Computed values

ordered Y3Sc0.5Al0.5N4 (C2/m), -3% [001] uniaxial strain by DFT-PBEsol => longest center-to-vertex distance in the Al coordination polyhedron 2.264 angstrom, avg. transverse strain ε_T 0.766 %
Al3Ga3N5P (Cm), under biaxial strain of +1.5% in the (001) plane by DFT-PBEsol => longest center-to-vertex distance in the Al coordination polyhedron 1.935 angstrom, (001) out-of-plane strain -1.208 %